| Formula | System | Theory | Remark | Estimated asymptotic outward kinetic energy of MoBr2 for an initial recoil energy of 9.642 eV [eV] | Estimated asymptotic outward kinetic energy of MoBr2 for an initial recoil energy of 13.57 eV [eV] |
|---|---|---|---|---|---|
| initially adsorbate-free Mo(110) slab with Br added at an areal density of 7.2 nm⁻² | recoil ejection of MoBr2 from the surface, kick along the outward normal to the group MoBr2 as a whole with ligands that it shared with its neighbours, which has 10 Mo-Mo and 4 Br-Mo bonds to the surface and whose Mo lies 2.08 Å below the highest atom, 0.84 nm² cell at 0 K | r²SCAN molecular dynamics | not checked against measurements | 0.24 | 4.16 |